r²SCAN+rVV10 run on Hf0.5Zr0.5O2:Y (Pca2₁, 12.5% cation-site substitution, 3.12% of O sites vacant for charge balance), film orientation (111), +2% biaxial strain, Hf14Zr14Y4O62 simulation cell, one quasi-random structure (remark: the polar phase is strongly distorted) finished: V per cation = 34.79 Å³, mean displacement of the anions along the polar axis from the cubic fluorite positions = 0.209 Å, mean in-plane stress (tensile positive) = 5.3 GPa
PBEsol run on GaN [P63mc], ordered alloy with In on 1 of 2 Ga sites, wurtzite structure, neutral GaInN2 cell of symmetry P3m1, In fills whole (0001) planes finished: average lattice parameter a referred to the host unit cell = 3.354 Å, c_avg (host-cell basis) = 5.501 Å